Calculated properties

Rh3Ni2 [I4/mmm], neutral Ni antisite on the Rh site (next to 8 Ni and 4 Rh), 25-atom cell, Ni-rich by HSE06 (remark: doubtful: it includes the strain energy of another functional's geometry) -> defect formation energy -5.3 eV
Pt2Si3 [P63/mmc], Ni atom occupying a Si lattice site (4-fold site), 1 in 18 by PBEsol -> substitution energy 0.5 eV
Fe2Ni9Zn [P4/mmm] by BEEF-vdW -> density of states within about 0.4 eV of the Fermi level 0.805 states/eV per atom, spin polarisation near the Fermi level -50.55 %, largest spin moment on one atom 2.782 μB
TaPtS2Se2, Cl atom occupying a Se lattice site (next to 2 Pt and 1 Ta) in a sheet, 25% Cl by r2SCAN -> density of states within about 0.4 eV of the Fermi level 0.347 states/eV per atom
HfCoNiGa [F-43m], Al substituting for Ga, 1 in 8 by r2SCAN -> density of states within about 0.4 eV of the Fermi level 0.282 states/eV per atom, net spin moment of the cell 15.77 μB, largest spin moment on one atom 1.481 μB
Hf3ZrC2S2 [P3m1], Sn atom occupying a Zr lattice site, 1 in 4 by PBEsol -> density of states within about 0.4 eV of the Fermi level 0.240 states/eV per atom
marcasite-type RuN2 (001) surface, 4.0 Å film by optPBE-vdW -> surface energy 1.7 J/m²
Sr2Pd3P3 [Immm], Ca atom occupying a Sr lattice site (next to 6 P and 8 Pd), 25% Ca by r2SCAN+SOC -> density of states within about 0.4 eV of the Fermi level 0.334 states/eV per atom
NbNi4Al5 [P4/mmm], (101) surface, 8.4 Å film by MS0 (remark: doubtful: it includes the strain energy of another functional's geometry) -> surface energy 2.5 J/m²
LaIr2Al2 (100) surface [P4/nmm], 12.8 Å film by PBEsol -> work function 4.0 eV
Ta2WMn (110) surface [Fm-3m], 6.6 Å film by PBEsol+SOC -> work function 4.8 eV
Ru2Cu7Al3 [P3m1], neutral missing Cu atom (next to 4 Al, 7 Cu and 3 Ru), 36-atom cell, from the pure elements by HSE06 (remark: doubtful: it includes the strain energy of another functional's geometry) -> defect formation energy 0.2 eV
SrB2NbO6 [R-3] by HSE06 -> density of states within about 0.4 eV of the Fermi level 0.281 states/eV per atom
Cd6STe5 [P3m1], Ga atom occupying a Cd lattice site (site 4 of 6), 1 in 18 by BEEF-vdW (remark: doubtful: it includes the strain energy of another functional's geometry) -> substitution energy 0.7 eV
Mg5CdSSe5 [P31m] by r2SCAN -> hole mass (harmonic mean over directions) 0.582 m_e, shear modulus (Hill average) 17.56 GPa, Young's modulus (Hill average) 47.36 GPa, elastic constant C11 77.08 GPa, elastic constant C12 43.08 GPa, elastic constant C13 36.53 GPa
HfZr2V2N5 [R-3m], neutral Hf antisite on the Zr site, 40-atom cell, from the pure elements by MACE-MPA-0 (machine-learned potential) -> defect formation energy -0.3 eV